Computed values

intermetallic IrRh₂Co₉ (P6̄2m, no. 189) was studied in MACE-MPA-0 (machine-learned potential), where its cell volume per atom equals 12.0 Å^3/atom. MgHg₂SeTe₂ (P3m1, no. 156) (in the MgCd₂SeTe₂ lattice) was studied in r²SCAN, where its K0 equals 44 GPa. ordered Hg₀.₂₅Mg₀.₇₅S₀.₅Se₀.₅ (Cmm2, no. 35) was studied in AM05, where its calculated direct band gap equals 1.722 eV. GaAlNP (R3m, no. 160) was studied in GGA-PBE, where its elastic stiffness c44 equals 52.44 GPa. Within GGA-PBE, ZrTi5N6 (C2/m) (+1.2% uniaxial strain along [100]) is found to have a DOS within ~0.4 eV of EF of 0.420 states/eV per atom, a total energy per atom referenced to zero strain of 1.770 meV/atom and a uniaxial stress (tension positive) of 4.709 GPa. the lead zirconium oxide PbZrO₃ (Amm2, no. 38) (biaxial ε∥ = -0.8%, (010) plane) was studied in GGA-PBEsol, where its average electron effective mass equals 0.33 m_e. intermetallic CoAg₂Al₂ (R3̄m, no. 166) (spin-paired calculation) was studied in WC, where its DOS within ~0.4 eV of EF equals 0.582 states/eV per atom. the potassium tantalum niobium oxide K₃TaNb₂O₉ (Cmmm, no. 65) (uniaxial strain ∥ [010]: +1%, transverse dimensions constant) was studied in GGA-PBEsol, where its total energy per atom referenced to zero strain equals 1.190 meV/atom and its uniaxial stress (tension positive) equals 3.403 GPa. Within PET-OMat-S+D3(BJ) (machine-learned potential), ordered Sn₀.₅Si₀.₂₅Ge₀.₂₅O₂ (Pmmm, no. 47) (biaxial ε∥ = +0.5%, (001) plane) is found to have a cell volume per atom of 10.8 Å^3/atom. the barium manganese niobium oxide Ba₂MnNbO₆ (I4/mmm, no. 139) was studied in PBE+U, where its maximum site-projected spin moment equals 3.810 Bohr magnetons. Within SevenNet-0 (machine-learned potential), an ultrathin sheet of ordered W₀.₅Mo₀.₅Se₂ (remark: doubtful) is found to have a formation energy of -0.67 eV per atom. Within HSE06@PBE, a sheet of InGaS2 (on the lattice of InGaSe2) is found to have a calculated energy gap of 1.83 eV.